First-principles data

Formula, Case, Theory, Remark, Result
orthorhombic-phase (100) Hf₀.₅Zr₀.₅O₂ on top of a-SiO₂, "O vacancy with 2 Al in place of Hf and Zr beside it (charge -2; 1.0 Å into the orthorhombic Hf0.5Zr0.5O2 from the interface; nearest its centre are O at 1.9 Å, Si at 1.9 Å and Al at 2.0 Å) in a stack", PBEsol on HSE06 geometries, atoms' shifts narrowly missed their lab check; one small model of the interface; the alloy is an ordered stand-in, "initial-state O 1s BE with the defect minus that without it, for one atom 2.8 Å from the defect center -1.01 eV; initial-state O 1s BE with the defect minus that without it, for one atom 2.9 Å from the defect center -0.70 eV; initial-state Hf 4f BE with the defect minus that without it, for one atom 3.2 Å from the defect center -0.42 eV; initial-state O 1s BE with the defect minus that without it, for one atom 3.3 Å from the defect center -0.85 eV; initial-state O 1s core-level shift (CLS) in binding energy due to the defect for a single atom at 3.4 Å from its centre (lower in value of 2 inequivalent sites there) -1.46 eV; defect-induced chemical shift of the oxygen 1s binding energy (initial state, one atom, higher-valued of 2 environments at 3.4 Å from the defect centre) -0.88 eV"
aqueous cleavage of the Si-O bond of Si(OH)3-OH by water (helped by ethylenediamine), "3 further explicit waters, etchant at 1 mol/L, an alternative to the lowest path found, associative path", r2SCAN-D4/SMD//B3LYP-D4, this method missed its lab check, Gibbs free energy barrier at 25 °C (largest rise from the reactants or any preceding minimum) 56.5 kJ/mol